Simulation summary

formula  symmetry  system  functional  remark  result
ScTaN2  P63/mmc  (0001) surface  r²SCAN  -  surface energy per unit area 3.19 J/m2
AgGeSbSe3  Cc  -  MPB, on r²SCAN with the gap of HSE06  -  minimum pitch between two waveguides at 1550 nm 859 nm
Ni2GaO4  Fd-3m  -  r²SCAN  -  E_form -1.48 eV atom⁻¹
Sc2Fe3Co  P4_332  -  r²SCAN  -  largest site-resolved magnetic moment 2.61 μ_B; saturation magnetic polarisation Js 0.90 T; magnitude of the spin polarisation P at the Fermi energy 25 %; FM stabilisation energy against the most favourable competing order 207 meV per magnetic atom
Cd2Zn3InGa4As5S5  Pmm2  -  HSE06 with spin-orbit coupling where it matters, averaged at 300 K, over all directions  -  HSE06 mean hole effective mass mh* 0.25 m_e
SrPdH4  C2/c  -  r²SCAN+rVV10  -  bulk modulus K 42 GPa
dimorphite (tetraarsenic trisulfide)  -  -  HSE06  -  calculated band gap 2.79 eV
NaNO  C2/m  -  HSE06  -  calculated smallest direct band-gap energy Eg,dir 3.76 eV
Ba2SrAl6Si2O16(010) slab  C2  -  r²SCAN  may be polar  surface energy per unit area 1.42 J/m2
K3AgAl4O8  P2_1/c  -  r²SCAN+rVV10  -  E_form -2.67 eV atom⁻¹
gallium niobate  C2/m  -  r²SCAN  -  theoretical density 5.04 g/cm3; E_compound − E_competing phases -11 meV/atom; cohesive energy Ec 6.00 eV atom⁻¹
HgV2O6  Pbcn  -  r²SCAN+D4  -  bulk modulus K 130 GPa
Ni2Nb3SbO12  Cmm2  -  r²SCAN+U  -  E_form -2.36 eV atom⁻¹
NbRhGe  P-62m  -  Boltzmann equation in r²SCAN+rVV10  without scattering by electrons; metallic, and in good metals electrons carry most of the heat; the lattice part leaves out scattering by electrons, so may be too high  max/min LTC anisotropy at room temperature (DFT-r2SCAN + BTE) 1.41; lowest directional κL at room temperature (r2SCAN, phonon BTE) 4.11 W/m-K; isotropic average of the lattice thermal conductivity tensor at room temperature (Boltzmann transport, r2SCAN meta-GGA) 4.67 W/m-K; average κ_lat (r2SCAN+vdW, 300 K, grain size 20 nm) 2.23 W/m-K
BaMgAsH  P4/nmm  -  r²SCAN  -  net spin moment 0.00 μ_B/atom
HoScGa  Pnma  -  r²SCAN  4f moments left out  largest site-resolved magnetic moment 0.28 μ_B; saturation magnetic polarisation Js 0.18 T; magnitude of the spin polarisation P at the Fermi energy 72 %; FM stabilisation energy against the most favourable competing order 32 meV per magnetic atom
Li2BeSe2  Ibam  -  r²SCAN+rVV10  -  bulk modulus K 40 GPa
CrRh3O6  Pc  -  Boltzmann equation in r²SCAN  -  wave-like tunneling fraction of the lattice thermal conductivity at room temperature from the Boltzmann transport equation with r2SCAN 1.00 %; average phonon broadening relative to mode frequency at room temperature from the BTE with the r2SCAN functional 0.50 %
LuMgHf2N4(110) slab  Imma  -  PBEsol  -  surface energy per unit area 1.44 J/m2
vanadium(II) fluoride  Pmn2_1  -  r²SCAN+U  -  E_form -2.98 eV atom⁻¹
Al2Si5C5N2  R3m  -  DD-r²SCANH  -  Eg^dir − Eg (DD-r2SCANH) 1.39 eV
Zr2Se5S  Pm  carriers: electrons  HSE06  -  minimum vertical separation between the two lowest conduction bands near the CBM (HSE06, up to 5 eV) 0.20 eV; limited electron density-of-states effective mass (HSE06) 0.82 m_e
HgBe4TeSe3  P3m1  -  r²SCAN  -  theoretical density 5.48 g/cm3; E_compound − E_competing phases 79 meV/atom; cohesive energy Ec 3.48 eV atom⁻¹
Al5Rh(BO3)6  P-3  -  r²SCAN  -  E_form -2.75 eV atom⁻¹
magnesium molybdate  P-1  -  r²SCAN  -  bulk modulus K 15 GPa
Hf31C16N16  R3m  -  r²SCAN  -  V/N 12.2 Å³ per atom
MnFeNi2B4  Pmm2  -  r²SCAN  the magnetic order is undecided  largest site-resolved magnetic moment 2.04 μ_B; saturation magnetic polarisation Js 0.09 T; magnitude of the spin polarisation P at the Fermi energy 23 %; FM stabilisation energy against the most favourable competing order -71 meV per magnetic atom
Ni2Be6Si  I4_1/amd  -  r²SCAN  -  electron-phonon-coupling-weighted log-average phonon energy 39.9 meV; r2SCAN product λ⟨ω²⟩ of EPC constant and mean square phonon frequency 399 meV²
CuCdSi3Sb5  P1  -  r²SCAN+rVV10  -  theoretical density 5.24 g/cm3; E_compound − E_competing phases 143 meV/atom; cohesive energy Ec 3.27 eV atom⁻¹
scandium tantalate  I4_1/a  -  HSE06  -  calculated band gap 5.48 eV
ScBeAsS  P3m1  -  r²SCAN+rVV10  -  theoretical density 3.73 g/cm3; E_compound − E_competing phases 123 meV/atom; cohesive energy Ec 4.86 eV atom⁻¹
Be4TeS3  I-42m  -  G0W0 with spin-orbit coupling  -  calculated band gap 3.73 eV